At the DFT-PBEsol level, TaCo8 in I4/mmm shows a formation energy of -0.04 eV/atom.
According to LAK, monoclinic NiPtFe$_3$Cu in Pm has a density of states within about 0.2 eV of the Fermi energy of 0.555 states/eV per atom, a spin polarization around the Fermi energy of -55.06 % and a max. atomic spin moment m$_s$ of 3.015 μ_B.
At the MACE-MPA-0 (machine-learned potential) level, cubic MnCrVGe in F-43m shows a formation energy of -0.19 eV/atom.
At the BEEF-vdW level, FePd4In5 in P4/mmm shows a net magnetization of 0.23 μB per atom.